Formula	Space group	Functional	Formation energy [eV per atom]
HfSr2Te4	Pbam, no. 55	r2SCAN+rVV10	-1.50